compound; space group; case; theory; result; experiment
MnRh2Ga; Fm-3m, no. 225; -; HSEsol; volume 13.4 Å³ per atom; -
Ga3AlN4; R3m; -; DFT-LDA; calculated band gap 2.20 eV; Al0.25Ga0.75N (alloy): optical gap 4.2 eV (film, nanostructure, 10 K, approximate absorption edge, waveguide layer in GaN quantum dot heterostructure, photoluminescence excitation)
Mg2SiGeO6; R3; -; DFT-LDA; "transverse speed of sound in a polycrystal 5.139 km/s; elastic Debye temperature 815.0 K"; -
HfMnPdRh; F-43m, no. 216; -; HSE06 hybrid DFT; net moment 1.25 μB per atom; -
InGaAl4P2As4; Cm, no. 8; biaxial ε∥ = +3%, (100) plane; PET-MAD-S 1.6+D3(BJ) (machine-learned potential); "energy relative to the unstrained cell 18.98 meV/atom; mean in-plane stress, positive in tension 4.333 GPa"; -
Ge5SiN8; F-43m, no. 216; biaxial ε∥ = +0.75%, (111) plane; PET-OMat-S (machine-learned potential); "energy relative to the unstrained cell 1.907 meV/atom; mean in-plane stress, positive in tension 4.088 GPa"; -
Mg2Zn3O5; I4/mmm; +1% biaxial strain in the (001) plane; r2SCAN meta-GGA; "energy relative to the unstrained cell 1.600 meV/atom; mean in-plane stress, positive in tension 2.691 GPa"; -
MgIn2GeN4; I-42m, no. 121; -; r2SCAN meta-GGA; hole mass (harmonic mean over directions) 0.338 m_e; -
BaSr3Pd; Pm-3m, no. 221; -; DFT (PBEsol); energy of formation -0.25 eV per atom; -
V2MoAu; P4/mmm; -; AM05; calculated band gap 0.00 eV; -
Ti4GaSi; I422, no. 97; -; HSEsol+SOC; volume 15.5 Å³ per atom; -
HfAg; P21/m; on the lattice of HfPd; LDA (VWN); "density of states within about 0.2 eV of the Fermi level 0.997 states/eV per atom; mean Fermi velocity 2.645 10⁵ m/s"; -
Sr2AuAs; Fm-3m; -; RPA@r2SCAN; energy of formation -1.07 eV per atom; -
Cd4MgTe5; R3m, no. 160; -; r2SCAN meta-GGA; mean electron mass 0.11 electron masses; -
Mg2Zn3S2Se3; R3m, no. 160; -; DFT (PBEsol); hole mass (harmonic mean over directions) 0.394 m_e; -
MgHg2S3; Cc, no. 9; under uniaxial strain of +1.2% in the [010] direction; DFT (PBEsol); lowest optical phonon at the zone centre (negative if imaginary) 23.48 cm⁻¹; -